Calculated properties

[ωB97X-D3(BJ)] gaseous AlH(AsH3)⁺, doublet, cation of: (arsine)hydridoaluminium: Al-H distance (center to ligand) = 1.578 Å, Al-As distance = 2.569 Å, As-Al-H angle = 105 degrees
[ωB97X-D3(BJ)] gaseous AlH2(NEtMe2)⁺, singlet, cation of: (ethyldimethylamine)dihydridoaluminium: Al-H distance (center to ligand) = 1.561 Å, Al-N distance = 1.950 Å, H-Al-H angle = 137 degrees, smallest H-Al-N angle = 110 degrees, largest H-Al-N angle = 113 degrees